{"compound": "Sc4C3", "space_group": "I-43d", "system": "Fe substituting for Sc, 1 in 16", "method": "TPSS", "remark": "doubtful: it includes the strain energy of another functional's geometry", "substitution energy [eV]": 2.43}
{"compound": "Au2Cu2Sn", "space_group": "P4/mbm", "system": "(100) surface, 13.8 Å film", "method": "SG4", "work function [eV]": 4.32}
{"compound": "EuNiSi2(001) slab", "space_group": "Cmcm", "system": "d_slab = 4.0 Å", "method": "vdW-DF2", "remark": "not the ground state", "work function [eV]": 3.95}
{"compound": "CdPb2SSe2(100) slab", "space_group": "I4mm", "system": "d_slab = 8.4 Å", "method": "r2SCAN+SOC", "electron affinity [eV]": 4.00}
{"compound": "Ga2GeIn2SnTe6", "space_group": "Amm2", "method": "BEEF-vdW", "density of states within about 0.4 eV of the Fermi level [states/eV per atom]": 0.453, "energy of mixing from InGeGaTe3 and InSnGaTe3 in the I4mm structure [meV/atom]": 3.692}
{"compound": "MgPd9Ti2", "space_group": "P4/mmm", "system": "neutral Mg antisite on the Pd site (site 4 of 4), calculated in a cell of 48 atoms", "method": "TASK", "density of states within about 0.4 eV of the Fermi level [states/eV per atom]": 0.399}
{"compound": "AsGa4Sb3", "space_group": "P-4m2", "system": "neutral Sb antisite on the As site, calculated in a cell of 32 atoms", "method": "r2SCAN meta-GGA", "mean outward shift of the defect site's first shell of neighbours [Å]": 0.126, "largest shift of a host atom [Å]": 0.126}
{"compound": "AgMg2Y3(110) slab", "space_group": "P4/mmm", "system": "d_slab = 10.4 Å", "method": "r2SCAN+SOC", "density of states within about 0.2 eV of the Fermi level [states/eV per atom]": 1.046}
{"compound": "KMgH9C2O10", "space_group": "P-1", "system": "neutral Li interstitial, 46-atom cell", "method": "r2SCAN+D3(BJ)-ATM", "net spin moment of the cell [μB]": 1, "largest spin moment on one atom [μB]": 0.270}
{"compound": "As2Cu2LaSr(11-20) slab", "space_group": "P-3m1", "system": "d_slab = 6.2 Å", "method": "SG4", "work function [eV]": 3.05}
{"compound": "Ag2O4P(001) slab", "space_group": "Fddd", "system": "d_slab = 8.9 Å", "method": "HSEsol", "work function [eV]": 7.48}
{"compound": "SrLaIr4Ge4", "space_group": "P4/mmm", "system": "Si substituting for Ge (site 1 of 2), 1 in 16", "method": "HSE06 hybrid DFT", "density of states within about 0.4 eV of the Fermi level [states/eV per atom]": 0.286}